{"formula": "Ca4Pd3PtIn2", "sg": "P1, #1", "xc": "r2SCAN+SOC", "remark": "doubtful: it includes the strain energy of another functional's geometry", "enthalpy of mixing ΔH_mix from the C2/c end members Ca2Pt2In and Ca2Pd2In [meV per atom]": -2.122}
{"formula": "Ca2PdPtIn", "sg": "C2, #5", "xc": "LDA", "remark": "doubtful: it includes the strain energy of another functional's geometry", "enthalpy of mixing ΔH_mix from the C2/c end members Ca2Pt2In and Ca2Pd2In [meV per atom]": -3.408}
{"formula": "Ca4PdPt3In2", "sg": "P1, #1", "xc": "r2SCAN+SOC", "remark": "doubtful: it includes the strain energy of another functional's geometry", "enthalpy of mixing ΔH_mix from the C2/c end members Ca2Pt2In and Ca2Pd2In [meV per atom]": -1.838}